Calculated properties

Within DFT (PBEsol), the Mg-Cd compound MgCd3 [Pmmn] is found to have a N(E) within ~0.2 eV of E_F of 0.280 states/eV per atom.
Within DFT (r2SCAN), the Ta-V compound Ta7V [Pmmm] (biaxially strained by +1.6% in the (100) plane) is found to have a N(E) within ~0.2 eV of E_F of 1.319 states/eV per atom, a strain energy per atom of 6.657 meV per atom and an average in-plane stress (σ_xx + σ_yy)/2 (tensile > 0) of 3.747 GPa.